Simulation summary

r2SCAN meta-GGA run on molybdenum diarsenide (MoAs₂) in C2/m, at 20 GPa finished: longest distance from Mo to its first shell of neighbours = 3.179 Å, change in volume = -10.01 %
r2SCAN meta-GGA run on ScMo₅ in C2/m, -1.5% biaxial strain in the (001) plane finished: longest distance from Mo to its first shell of neighbours = 3.303 Å, strain normal to the (001) plane = 1.196 %
r2SCAN meta-GGA run on Nb₅VMo₂ in C2, -3% uniaxial strain along [100] finished: longest distance from Mo to its first shell of neighbours = 3.326 Å, mean transverse strain = 1.292 %
r2SCAN meta-GGA run on TiTa₄Mo in C2/m, +0.75% uniaxial strain along [100] finished: longest distance from Mo to its first shell of neighbours = 2.806 Å, mean transverse strain = -0.261 %